First-principles data

We ran rVV10 on antimony(V) chloride [P2₁/c, monoclinic] (remark: without LO-TO splitting) and found that its highest optical phonon frequency at Γ is 349 cm-1.
When C₁₀HgMn₂O₁₀ [P-1, triclinic] ((010) biaxial strain, ε = +3%) is calculated with rVV10 (remark: without LO-TO splitting), the highest optical phonon frequency at Γ is 2047 cm-1.